Computed values

When the C_O-F_O associate in m-hafnium(IV) oxide (charge +2, spin 1/2, on the O site with 3 Hf at a mean 2.08 Å and the O site with 3 Hf at a mean 2.08 Å, about C1 symmetry, nucleus: O with 1 C at 1.45 Å and 3 Hf at 2.20 to 2.21 Å, 1.45 Å from the atom with the most spin) is calculated with DFT-HSE06, the principal ¹⁷O hyperfine value (smallest in size) is -0.13 MHz, the principal ¹⁷O hyperfine value (middle in size) is 1.79 MHz, the principal ¹⁷O hyperfine value (largest in size) is -36.3 MHz and the core-polarization part of the isotropic ¹⁷O hyperfine coupling is 8.85 MHz.

When the P_Si-P_Si associate in alpha-quartz silicon(IV) oxide [P3_221] (charge +1, spin 1/2, about C1 symmetry, nucleus: O with 1 P at 1.57 Å and 1 Si at 1.65 Å, 1.57 Å from the atom with the most spin) is calculated with DFT-HSE06 (remark: this charge is never the stable one), the principal ¹⁷O hyperfine value (smallest in size) is -22.3 MHz, the principal ¹⁷O hyperfine value (middle in size) is -22.8 MHz, the principal ¹⁷O hyperfine value (largest in size) is -44.5 MHz and the core-polarization part of the isotropic ¹⁷O hyperfine coupling is 5.05 MHz.